H/Si(110) (H-capped everywhere but the reacting site), band of the Si-H stretch of SiH3 bonded to Si (2 modes per cell) at the reacting site after the step Si2H6(g) → Si2H5* + H* (at two bonded surface atoms (bare Si and bare Si)), simulation cell of 1.3 nm² by r²SCAN+rVV10 (remark: the product may have lower forms) => mean internuclear distance r of the bonds taking part in the stretch 1.486 Å, interatomic force constant along the bond axis, from the Cartesian Hessian 16.6 eV/Å²
SiO₂(101) (α-cristobalite, 4.9 single silanols/nm²), band of the Hf-H stretch of HfH bonded to five C, N and O (one mode per cell) at the reacting site after the step O-Hf(C5H5)(NMe2)2* → O-HfH(C5H5)(NMe2)* + MeN=CH2 (earlier: HfCp(NMe2)3 binds at O-H and loses NMe2 as HNMe2), simulation cell of 1.6 nm² by rev-vdW-DF2 (remark: the product may have lower forms) => mean internuclear distance r of the bonds taking part in the stretch 1.905 Å
hydroxylated m-HfO₂(001) (7.6 μ-OH per nm²), band of the O-H stretch of hydrogen-bonded OH bonded to two Hf (the lower in wavenumber of 2 such; one mode per cell) at the reacting site after the step O-H* + HfCl4 → O-HfCl3* + HCl, simulation cell of 1.1 nm² by r²SCAN+rVV10 (remark: the product may have lower forms) => mean internuclear distance r of the bonds taking part in the stretch 1.001 Å, interatomic force constant along the bond axis, from the Cartesian Hessian 32.4 eV/Å², H···O hydrogen bond distance 1.71 Å
hydroxylated α-Al₂O₃(0001) with a bridging OH density of 15.3 nm⁻², band of the O-Si stretch of SiH3 bonded to O (mixed with the antisymmetric deformation of SiH3 bonded to O; skeletal bend at Al bonded to six O; one mode per cell) at the reacting site after the step O-H* + SiH3(NSi2H6) → O-SiH3* + disilazane, simulation cell of 1.4 nm² by r²SCAN+rVV10 (remark: the product may have lower forms) => mean internuclear distance r of the bonds taking part in the stretch 1.626 Å, interatomic force constant along the bond axis, from the Cartesian Hessian 27.5 eV/Å², weight of the assigned motion in the band 49 %
β-Si₃N₄(0001) with NH₂ and NH coverages of 6.0 and 6.0 nm⁻², band of the antisymmetric N-H stretch of NH2 bonded to Si (one mode per cell) at the reacting site before the step N-MoF5* + NH3 → N-MoF4(NH2)* + HF (earlier: MoF6 binds at N-H and loses F as HF; one surface proton had also moved), simulation cell of 1.5 nm² by GGA-PBEsol => mean internuclear distance r of the bonds taking part in the stretch 1.022 Å
AlN(10-10) slab with a single H adsorbed on every top-layer N and a single NH₂ on every top-layer Al, band of the Al-N stretch of NH2 bonded to Al (mixed with the motion of the slab's own bonds; one mode per cell) at the reacting site after the step N-H* + MoO2Cl2 → N-MoO2Cl* + HCl, simulation cell of 0.9 nm² by r²SCAN+rVV10 (remark: the product may have lower forms) => mean internuclear distance r of the bonds taking part in the stretch 1.824 Å, interatomic force constant along the bond axis, from the Cartesian Hessian 15.8 eV/Å², weight of the assigned motion in the band 54 %
Ge(100)-(2×1) with coadsorbed OH and H (one pair per dimer, all OH along one edge of the dimer row), band of the Ge-O stretch of O bonded to Ge and Hf (mixed with the Hf-O stretch of O bonded to Ge and Hf; one mode per cell) at the reacting site after the step O-H* + HfCl4 → O-HfCl3* + HCl, simulation cell of 1.3 nm² by rev-vdW-DF2 (remark: the product may have lower forms) => mean internuclear distance r of the bonds taking part in the stretch 1.821 Å